r2SCAN+rVV10 run on C2GeSi in P-6m2, shear strain of +2.25% between the [11-20] and [0001] directions finished: calculated band gap = 1.7 eV
LDA run on cubic Laves phase Au2Na finished: ΔH_f = -0.3 eV atom⁻¹